Simulation summary

ordered ZnTe0.5S0.5 (space group P-4m2) by PET-OMat-S+D3(BJ) (machine-learned potential) -> energy relative to the composition-weighted average of ZnTe and ZnS in their F-43m forms 58.79 meV/atom